DFT results

formula	symmetry	system	method	remark	ω_max(Γ) [cm⁻¹]
Ti4TaPd3	P4/mmm	-	DFT-PBEsol	without LO-TO splitting	249
NbNi2	Cmcm	biaxially strained by +1.6% in the (001) plane, cell otherwise fixed	SevenNet-0 (machine-learned potential)	without LO-TO splitting	221
Co2Fe7	P-31m	-	DFT-HSE06	doubtful: the cells may be in different spin or electronic states, so their differences needn't come from the stated change; without LO-TO splitting	322
Ba3SrTa2O9	P-3m1	-	DFT-HSE06	without LO-TO splitting	849